{"compound": "amorphous InGaZnO4 (a-InGaZnO4)", "system": "O atom (bonded to 1 Ga and 2 Zn; 3.17 Å from the defect) at an O vacancy holding one H (charge -1; as H on metal; the missing O was bonded to 1 In, 1 Ga and 1 Zn; nearest metals In at 1.6 Å, Ga at 1.7 Å, Zn at 2.5 Å, Zn at 2.7 Å and Ga at 3.7 Å)", "method": "LAK on r2SCAN geometries", "remark": "such values missed their lab check; a learned potential made the glass; metals trap two of the electrons, and in HSE06 such forms are almost never as stable as charge +1", "quadrupole coupling C_Q of ¹⁷O [MHz]": 3.82}